Calculated properties

At the r2SCAN level, the (010) surface of Zr3Bi2Te [Cmcm] (remark: on (010), with the saddle 0.82 eV below the gas) shows a r2SCAN E_act for surface dissociation of H₂O (gas-phase initial state) of 0.00 eV.

According to r2SCAN, the (100) surface of Ti5GaSb2 [I4/mcm] (remark: on (100), with the saddle 1.07 eV below the gas) has a r2SCAN E_act for surface dissociation of H₂O (gas-phase initial state) of 0.00 eV.

At the the study of a molecule's splitting in DFT (r2SCAN, on a path from the gas that only a learned potential relaxed) level, the (0001) surface of Hf4GaC2 [R-3m] (remark: on (0001)) shows a r2SCAN E_act for surface dissociation of H₂O (gas-phase initial state) of 0.00 eV.

At the r2SCAN level, the (100) surface of La5Sn2Te2 [Cmce] (remark: on (100), with the saddle 0.47 eV below the gas) shows a r2SCAN E_act for surface dissociation of H₂O (gas-phase initial state) of 0.00 eV.

According to r2SCAN, orthorhombic Zr₂Ni₂Si₃(010) surface [Cmcm, orthorhombic] (remark: on (010), with the saddle 0.30 eV below the gas) has a r2SCAN E_act for surface dissociation of H₂O (gas-phase initial state) of 0.00 eV.

At the r2SCAN level, the (130) surface of W3NiB3 [Cmcm] (remark: on (130), with the saddle 0.18 eV below the gas) shows a r2SCAN E_act for surface dissociation of H₂O (gas-phase initial state) of 0.00 eV.